Calculated properties

single Sn adatom on α-cristobalite SiO2(101) with 2.4 OSiMe3 and 2.4 OH per nm², not reacted with the substrate; DFT (PBEsol) (remark: the same calculation in r2SCAN+rVV10 missed its lab check; an atom lies within the surface; the program warned about an electronic state); binding energy against the free atom (positive if bound) 0.54 eV